Calculated properties

Within HSE06 on r²SCAN geometries, a Zn atom (bonded to 5 O; 2.35 Å from the defect) at interstitial H (charge +1; as a hydroxyl; nearest metals Zn at 2.4 Å, Zn at 2.5 Å, Zn at 2.5 Å, In at 2.6 Å and Zn at 2.6 Å) in non-crystalline In-Zn oxide of metal composition In:Zn = 1:2 (remark: such values missed their lab check; a learned potential made the glass; the sign means little, as η is near 1) is found to have a ⁶⁷Zn quadrupole coupling constant (C_Q) of -22.7 MHz. A Zn atom (bonded to 3 O and 1 H; to 4 O without the defect; 1.66 Å from the defect) at an O vacancy holding one H (charge -1; as H on metal; the missing O was bonded to 5 Zn; nearest metals Zn at 2.0 Å, Zn at 2.0 Å, Zn at 2.2 Å, Zn at 2.4 Å and Zn at 2.5 Å) in amorphous Ga-Zn oxide (Ga:Zn = 1:5) was studied in HSE06 on r²SCAN geometries (remark: such values missed their lab check; a learned potential made the glass; it may ionize in a larger cell; metals trap two of the electrons, and in HSE06 such forms are almost never as stable as charge +1), where its ⁶⁷Zn quadrupole coupling constant (C_Q) equals 17.2 MHz. A Zn atom (bonded to 4 O; 3.55 Å from the defect) at interstitial H (charge -1; as H on metal; nearest metals Zn at 1.6 Å, Zn at 2.4 Å, In at 2.7 Å, In at 3.3 Å and In at 3.4 Å) in non-crystalline In-Zn oxide of metal composition In:Zn = 2:1 was studied in r²SCAN (remark: such values missed their lab check; a learned potential made the glass; usually not the lowest form at this charge; the sign means little, as η is near 1), where its ⁶⁷Zn quadrupole coupling constant (C_Q) equals 20.0 MHz and its EFG tensor asymmetry equals 0.97. A Zn atom (neighbours O at 1.96, 2.00 and 2.01 Å; H at 1.60 Å; nearest metal Zn at 2.73 Å; 1.6 Å from the defect) at an O vacancy holding one H (charge -1; as H on metal; the missing O was bonded to 1 Ga and 2 Zn; nearest metals Zn at 1.6 Å, Ga at 1.7 Å, Zn at 2.1 Å, Zn at 3.2 Å and Ga at 3.3 Å) in amorphous multicomponent oxide with In, Ga and Zn cations in a mole ratio of 1:1:2 was studied in r²SCAN (remark: such values missed their lab check; a learned potential made the glass; it may ionize in a larger cell; metals trap two of the electrons, and in HSE06 such forms are almost never as stable as charge +1), where its ⁶⁷Zn quadrupole coupling constant (C_Q) equals -19.3 MHz and its EFG tensor asymmetry equals 0.66. Within LAK on r²SCAN geometries, a Zn atom (bonded to 5 O; 3.54 Å from the defect) at interstitial H (charge -1; as a hydroxyl; nearest metals Zn at 2.3 Å, Zn at 2.5 Å, Zn at 2.5 Å, Zn at 2.5 Å and In at 2.8 Å) in non-crystalline In-Zn oxide of metal composition In:Zn = 1:5 (remark: such values missed their lab check; a learned potential made the glass; it may ionize in a larger cell; metals trap two of the electrons, and in HSE06 such forms are almost never as stable as charge +1; includes a lasting rearrangement of the glass) is found to have a ⁶⁷Zn quadrupole coupling constant (C_Q) of 11.9 MHz. A Zn atom (bonded to 4 O; 3.52 Å from the defect) at interstitial H (charge +1; as a hydroxyl; nearest metals Zn at 2.4 Å, Ga at 2.5 Å, In at 2.7 Å, In at 2.7 Å and In at 3.0 Å) in amorphous multicomponent oxide with In, Ga and Zn cations in a mole ratio of 5:1:6 was studied in LAK on r²SCAN geometries (remark: such values missed their lab check; a learned potential made the glass; includes a lasting rearrangement of the glass), where its ⁶⁷Zn quadrupole coupling constant (C_Q) equals 17.9 MHz. Within r²SCAN, a Zn atom (bonded to 5 O at 2.01 to 2.38 Å) in amorphous Ga-Zn oxide (Ga:Zn = 5:1) (defect-free, quenched sample 6) (remark: such values missed their lab check; a learned potential made the glass) is found to have a ⁶⁷Zn quadrupole coupling constant (C_Q) of 18.5 MHz and an EFG tensor asymmetry of 0.60. Within r²SCAN, a Zn atom (bonded to 3 O; to 4 O without the defect; 2.52 Å from the defect) at an O vacancy (charge +2; the missing O was bonded to 1 Ga and 3 Zn; nearest metals Zn at 2.1 Å, Zn at 2.3 Å, Zn at 2.5 Å, Ga at 3.1 Å and Zn at 3.3 Å) in non-crystalline Ga-Zn oxide of metal composition Ga:Zn = 1:2 (remark: such values missed their lab check; a learned potential made the glass; includes a lasting rearrangement of the glass) is found to have a ⁶⁷Zn quadrupole coupling constant (C_Q) of 49.2 MHz and an EFG tensor asymmetry of 0.66. A Zn atom (bonded to 4 O; to 3 O without the defect; 3.39 Å from the defect) at interstitial H (charge +1; as a hydroxyl; nearest metals Zn at 2.3 Å, Ga at 2.6 Å, Ga at 2.6 Å, Zn at 2.6 Å and Zn at 2.7 Å) in non-crystalline Ga-Zn oxide of metal composition Ga:Zn = 1:1 was studied in r²SCAN (remark: such values missed their lab check; a learned potential made the glass), where its ⁶⁷Zn quadrupole coupling constant (C_Q) equals 44.9 MHz and its EFG tensor asymmetry equals 0.25. A Zn atom (bonded to 3 O; to 4 O without the defect; 1.68 Å from the defect) at an O vacancy (charge 0; the missing O was bonded to 2 Ga and 1 Zn; nearest metals Ga at 1.6 Å, Zn at 1.7 Å, Ga at 2.2 Å, Ga at 2.6 Å and In at 3.3 Å) in amorphous In-Ga-Zn oxide (In:Ga:Zn = 1:4:1) was studied in r²SCAN (remark: such values missed their lab check; a learned potential made the glass; the sign means little, as η is near 1), where its ⁶⁷Zn quadrupole coupling constant (C_Q) equals 17.6 MHz and its EFG tensor asymmetry equals 0.93. Within r²SCAN, a Zn atom (bonded to 4 O; 3.69 Å from the defect) at interstitial H (charge -1; as a hydroxyl; nearest metals Zn at 2.3 Å, Zn at 2.5 Å, Zn at 2.5 Å, Zn at 2.6 Å and Zn at 2.9 Å) in amorphous multicomponent oxide with In, Ga and Zn cations in a mole ratio of 1:1:4 (remark: such values missed their lab check; a learned potential made the glass; metals trap two of the electrons, and in HSE06 such forms are almost never as stable as charge +1; includes a lasting rearrangement of the glass) is found to have a ⁶⁷Zn quadrupole coupling constant (C_Q) of 7.9 MHz and an EFG tensor asymmetry of 0.71. Within r²SCAN, a Zn atom (bonded to 4 O; 3.56 Å from the defect) at an O vacancy holding two H (charge 0; as two H on metals; the missing O was bonded to 4 Zn; nearest metals Zn at 1.7 Å, Zn at 2.0 Å, Zn at 2.5 Å, Zn at 3.1 Å and Zn at 3.4 Å) in non-crystalline In-Zn oxide of metal composition In:Zn = 1:3 (remark: such values missed their lab check; a learned potential made the glass; includes a lasting rearrangement of the glass) is found to have a ⁶⁷Zn quadrupole coupling constant (C_Q) of -18.3 MHz and an EFG tensor asymmetry of 0.56. A Zn atom (bonded to 4 O; 2.34 Å from the defect) at interstitial H (charge -1; as a hydroxyl; nearest metals In at 2.3 Å, Zn at 2.3 Å, Zn at 2.6 Å, In at 2.7 Å and In at 2.8 Å) in amorphous multicomponent oxide with In, Ga and Zn cations in a mole ratio of 3:1:1 was studied in r²SCAN (remark: such values missed their lab check; a learned potential made the glass; it may ionize in a larger cell; metals trap two of the electrons, and in HSE06 such forms are almost never as stable as charge +1), where its ⁶⁷Zn quadrupole coupling constant (C_Q) equals -14.9 MHz and its EFG tensor asymmetry equals 0.72. Within LAK on r²SCAN geometries, a Zn atom (bonded to 4 O and 1 H; to 5 O without the defect; 1.76 Å from the defect) at an O vacancy holding one H (charge +1; as H on metal; the missing O was bonded to 1 In, 1 Ga and 2 Zn; nearest metals Zn at 1.8 Å, Zn at 1.9 Å, In at 2.2 Å, Ga at 2.3 Å and Zn at 3.4 Å) in amorphous multicomponent oxide with In, Ga and Zn cations in a mole ratio of 2:1:3 (remark: such values missed their lab check; a learned potential made the glass) is found to have a ⁶⁷Zn quadrupole coupling constant (C_Q) of -15.3 MHz. Within r²SCAN, a Zn atom (bonded to 4 O; to 5 O without the defect; 2.51 Å from the defect) at an O vacancy (charge +2; the missing O was bonded to 2 In and 2 Zn; nearest metals In at 2.3 Å, In at 2.5 Å, Zn at 2.5 Å, Zn at 2.7 Å and Zn at 2.8 Å) in amorphous multicomponent oxide with In, Ga and Zn cations in a mole ratio of 5:1:3 (remark: such values missed their lab check; a learned potential made the glass; includes a lasting rearrangement of the glass) is found to have a ⁶⁷Zn quadrupole coupling constant (C_Q) of 20.0 MHz and an EFG tensor asymmetry of 0.83. A Zn atom (bonded to 4 O; 2.23 Å from the defect) at an O vacancy with one H 4.2 Å away (charge -1; as H on metal; the missing O was bonded to 2 In, 1 Ga and 1 Zn; the metals nearest to the vacant site are In at 1.6 Å, In at 2.0 Å, Zn at 2.2 Å, Ga at 3.3 Å and Ga at 3.4 Å) in InGaZnO4 (amorphous) was studied in r²SCAN (remark: such values missed their lab check; a learned potential made the glass; metals trap two of the electrons, and in HSE06 such forms are almost never as stable as charge +1; the sign means little, as η is near 1), where its ⁶⁷Zn quadrupole coupling constant (C_Q) equals 30.4 MHz and its EFG tensor asymmetry equals 0.94. A Zn atom (bonded to 4 O at 1.91 to 2.05 Å) in non-crystalline In-Zn oxide of metal composition In:Zn = 5:1 (defect-free, quenched sample 6) was studied in r²SCAN (remark: such values missed their lab check; a learned potential made the glass), where its ⁶⁷Zn quadrupole coupling constant (C_Q) equals 23.7 MHz and its EFG tensor asymmetry equals 0.82. A Zn atom (bonded to 4 O at 1.96 to 2.12 Å) in amorphous In-Ga-Zn oxide (In:Ga:Zn = 1:2:1) (defect-free, quenched sample 8) was studied in r²SCAN (remark: such values missed their lab check; a learned potential made the glass), where its ⁶⁷Zn quadrupole coupling constant (C_Q) equals -20.8 MHz and its EFG tensor asymmetry equals 0.76.